Calculated properties

r2SCAN+rVV10//rev-vdW-DF2 run on decomposition of H₂O* into OH* and H* over Ni/Si-terminated NiSi(010) (lattice constants ordered b < a < c) (remark: not checked against measurements) finished: reaction energy E_rxn, non-interacting separate adsorbates = -1.22 eV
r2SCAN+rVV10 run on methylated silica glass (SiCOH) with three Si atoms for every two methyl groups (simulation cell Si₂₇C₁₈O₄₅H₅₄), reaction Si-CH3 + H2O → Si-OH + CH4 of one molecule with one Si-CH3 bond, attack at the Si of one SiO3C1 unit, 1.84 Å bond taken as typical, leaving C attached to 3 H and 1 Si at 110°, 111° and 111° to this bond (remark: this method missed its lab check on reaction energies; the glass is a bond-switching model) finished: energy of reaction (referenced to the free gas and pristine glass, with the byproduct desorbed to the gas phase, negative when favorable) = -1.15 eV
RPBE//rev-vdW-DF2 run on the reaction CHNH2* → CHNH* + H* on Si-terminated hexagonal MoSi2(10-11) (remark: not checked against measurements) finished: reaction energy E_rxn, non-interacting separate adsorbates = -0.42 eV
RPBE//rev-vdW-DF2 run on the reaction SiH3OCH(CH2N(CH3)2)(CH3)* → SiH2OCH(CH2N(CH3)2)(CH3)* + H* on Si-terminated NiSi2(111) (remark: not checked against measurements) finished: reaction energy E_rxn, non-interacting separate adsorbates = -0.73 eV
rev-vdW-DF2 run on fragmentation of the cyclic adsorbate C(CH₃)(SiH₃)CHCHCHCH into methyl-Cp and SiH₃ adspecies on the silicon-terminated (011) facet of PtSi in the b < a < c setting (remark: not checked against measurements) finished: reaction energy E_rxn, non-interacting separate adsorbates = -0.60 eV
HSE06-D3(BJ)//r2SCAN+rVV10 run on otherwise Cl-terminated Si(001)-(2×1), reaction SiCl2(g) → SiCl2* (addition to dangling bonds; the Si atom bridges the two sites) at the two atoms of one dimer (bare Ge and bare Ge), cell cross-section 2.36 nm² parallel to the surface (remark: not checked against measurements) finished: energy change on going from the separated reactants to the product = -2.27 eV
optB88-vdW//r2SCAN+rVV10 run on β-phase Si₃N₄(0001) covered by 6.0 OH and 6.0 NH per nm², reaction O-H* + RuCp2 → O-Ru(C5H5)* + CpH (RuCp2 = bis(cyclopentadienyl)ruthenium), cell footprint 1.50 nm² (remark: not checked against measurements; the slab has a lower form) finished: ΔEr for forming the adsorbed products from the non-interacting reactants = 0.26 eV, reaction energy including product desorption, relative to the separated reactants = 1.77 eV, gaseous product desorption energy = 1.51 eV
rev-vdW-DF2 run on the reaction MoCp(CO)2(NO)* → MoCp(CO)(NO)* + CO* on Mo(111) (remark: this method puts whole depositions too far uphill) finished: reaction energy E_rxn, non-interacting separate adsorbates = -0.30 eV
ωB97M-V//r2SCAN+rVV10 run on otherwise H-terminated 4H-SiC(000-1), reaction CH3* → CH2* + H* (decomposition of an adsorbed fragment; the group's H moves to a surface C atom that is two bonds from its site) at two neighbouring top atoms (C-CH3 and bare C), cell cross-section 0.98 nm² parallel to the surface (remark: not checked against measurements) finished: energy of reaction = -0.21 eV
r2SCAN+rVV10//rev-vdW-DF2 run on CCH₂CHC* → CCHCHC* + H* on Ir(211) (remark: not checked against measurements) finished: reaction energy E_rxn, non-interacting separate adsorbates = -0.36 eV
rev-vdW-DF2//r2SCAN+rVV10 run on amorphous SiO₂ surface bearing 4.1 OH groups per nm², reaction O-H* + Ru(EtCp)(dmpd) → O-Ru(EtCp)* + Hdmpd (Ru(EtCp)(dmpd) = (2,4-dimethylpentadienyl)(ethylcyclopentadienyl)ruthenium) at a full inhibitor layer of acetic acid (bound by AcOH + OH* → C2H3O2* + H2O; 3.4 per nm²), cell footprint 1.45 nm² (remark: not checked against measurements; one patch of a glass that a learned potential made; the slab has a lower form) finished: ΔEr for forming the adsorbed products from the non-interacting reactants = 0.88 eV, reaction energy including product desorption, relative to the separated reactants = 1.56 eV
RPBE//r2SCAN+rVV10 run on bare W(110), reaction iPrOH → OiPr* + H* (by O-H scission; iPrOH = isopropanol), 1.13 nm² cell (remark: not checked against measurements) finished: reaction energy before product desorption, relative to the separated reactants, with the surface annealed = -1.38 eV